With one-shot HSE06 on r2SCAN+rVV10 orbitals and geometries, we obtain for a freestanding Hf<sub>0.5</sub>Zr<sub>0.5</sub>O<sub>2</sub> membrane with (001) faces and 4 cation layers, derived from the polar oIII polymorph (Pca2_1) (spontaneous polarization along c, Hf/Zr/Hf/Zr plane sequence, 2 H<sub>2</sub>O/26 Å² adsorbed on each face, 1 H⁺/26 Å² shifted from the + face to the − face) (remark: this method missed its lab check; sensitive to the arrangement of H; the k-mesh can miss a band edge) an ionisation energy I from bulk E<sub>v</sub> at the surface with positive bound charge of 6.83 eV and a bulk-referenced IP on the negative side of the polarization of 6.41 eV.
With one-shot HSE06 on r2SCAN+rVV10 orbitals and geometries, we obtain for a free-standing (110) slab of tetragonal (P42/nmc) ZrO<sub>2</sub> with 6 cation layers (indexed in a 3.6 × 3.6 × 5.2 Å basis, double-sided HF adsorption, 2 per side per 26 Å² cell) (remark: this method missed its lab check; sensitive to the arrangement of H; the k-mesh can miss a band edge) an IE from the bulk valence band edge (two-face mean) of 8.30 eV.